Computed values

Compound  Symmetry  Method  Remark  Energy of mixing ΔE_mix (reference states: SrSn₂Te₃ and SrSn₂S₃, both in space group Immm) [meV atom⁻¹]
Sn₄Sr₂Te₅S  C2/m, monoclinic  DFT-HSE06  doubtful: it includes the strain energy of another functional's geometry  16.28